Si-I, defect pair of C on a lattice site and N on a lattice site, charge 0, spin 1/2, about C3v symmetry, nucleus: Si with 4 Si at 2.35 to 2.36 Å, 5.54 Å from the atom with the most spin, mean of 3 alike | PBEsol on HSE06 geometries (remark: sensitive to the k-mesh; rough, as it's sensitive to the k-mesh; the isotropic part lacks core polarization) | ²⁹Si a_iso -3.60 MHz | anisotropic HF interaction constant b for ²⁹Si (defined by A∥ = a + 2b) -1.17 MHz